DFT results

Crystal	Symmetry	Theory	Remark	net magnetization [μB/atom]
Zr4Se	P2/c	r2SCAN	-	0.0
GeSe2	Fdd2	r2SCAN+rVV10	-	0.0
BiInS3	Pnma	r2SCAN+rVV10	-	0.0
Y2RhAg	P4/mmm	r2SCAN+rVV10	-	0.0
Ti6Pb2O	P-3m1	r2SCAN	the magnetic order is undecided	0.0
BaGa2SiS6	P1	r2SCANh	-	0.0
CuHg2GaS4	I-4	r2SCANh	-	0.0
BiTa7O19	P-6c2	r2SCAN+rVV10	-	0.0
keatite (SiO2)	P43212	r2SCAN	-	0.0
In3GaP4	I-42m	r2SCAN+rVV10	-	0.0
V2Si2O7	P-1	r2SCAN+rVV10	-	0.0
NbSiAs	P4/nmm	r2SCAN	-	0.0
SrZnOS	P63mc	r2SCAN	-	0.0
LiZnBO3	Cc	HSE06	-	0.0
PbPr2S4	I-42d	r2SCAN+rVV10	4f moments left out	0.0
Ca2CuNiN2	Pmmm	r2SCAN	-	0.0
ZrVCl6	P-31c	r2SCAN+D3	-	0.0
SiTe2	R-3m	optB86b-vdW	-	0.0
Sc6GeS3	P21/m	r2SCAN	-	0.0
ordered Mg0.8Zn0.2O	I4/m	r2SCAN+rVV10	-	0.0
ZnHfN2	Pna21	r2SCAN	-	0.0
YInTe2	R-3m	r2SCAN+rVV10	-	0.0
Lu5Pb3	P63/mcm	r2SCAN	-	0.0
BeGaON	Pca21	HSE06	-	0.0
ordered In0.75Al0.25Sb	P-43m	HSEsol	-	0.0
ScTiO	P-3m1	r2SCAN	-	0.0
Hf3FeCo8	R3m	r2SCAN	-	1.1
Pd3Zn	P4/mmm	r2SCAN	-	0.0
IrGeAs	P21/c	r2SCAN+rVV10	-	0.0
thorite (ThSiO4)	-	r2SCAN+rVV10	-	0.0
YPd2Au4	I4/mmm	r2SCAN	-	0.0
GaAl2P3	Imm2	HSE06	-	0.0